Simulation summary

At the DFT (r2SCAN) level, a neutral oxygen vacancy defect (v_O) (2-fold site) in trigonal RbFeS2O8 in P-3, #147 (36-atom cell) (remark: not the ground state) shows a net spin magnetic moment per cell of 15 μ_B and a largest atomic spin magnetic moment of 4.072 μ_B.
At the WC level, the (100) tetragonal BeZnGe2As4 surface in I-42m, #121 (13.8 Å film) shows a WF of 4.45 eV.
At the DFT (LDA) level, the (001) surface of LiO in Pnma (12.3 Å film) shows a valence band maximum below the vacuum level of 4.20 eV.
According to DFT-PBEsol, the (010) orthorhombic KNaPdS2 surface in Cmc2_1, #36 (11.0 Å film) has a conduction band minimum below the vacuum level of 3.35 eV.